an intermediate of the gas-phase ligand exchange Al(CH3CH(CH3)O)(CH3)2 + AlH3 → AlH(CH3)2 + AlH2(CH3CH(CH3)O), singlet, with both the old and the new bonds / ωB97X-D3(BJ) / Al-O distance (bond that the reaction breaks) 1.85 Å / Al-O Mayer bond order (bond that the reaction breaks) 0.62 / Al-H distance (bond that the reaction breaks) 1.73 Å / Al-H Mayer bond order (bond that the reaction breaks) 0.51 / Al-H distance (bond that the reaction forms) 1.77 Å / Al-H Mayer bond order (bond that the reaction forms) 0.43
the gas-phase protolysis Al(CH3)2Cl + CH3OH → Al(CH3O)(CH3)2 + HCl / ωB97X-D3(BJ) / Al-O distance (new bond in the first product) 1.70 Å / Al-O Mayer bond order (new bond in the first product) 1.14 / Hirshfeld charge on the Al in the first product 0.62 e / H-Cl distance (new bond in the second product) 1.28 Å / H-Cl Mayer bond order (new bond in the second product) 0.99